DFT results

At the PBEsol level, orthorhombic B$_4$HfW in Immm, orthorhombic shows a formation energy of -0.6 eV per atom.
At the r2SCAN+rVV10 level, orthorhombic C$_4$IrLa$_2$Ni in Pmm2, orthorhombic shows a formation energy of -0.4 eV per atom.
According to r2SCAN+rVV10, monoclinic BrCl$_3$GaNa in Cm, monoclinic has a mass density of 2.86 g/cm³, an energy relative to competing phases of 26 meV/atom and a cohesive energy of the solid of 3.15 eV per atom.
At the r²SCAN level, monoclinic MoNaNbO$_6$ in Pc, monoclinic shows a magnetization M of 0.0 μB/atom.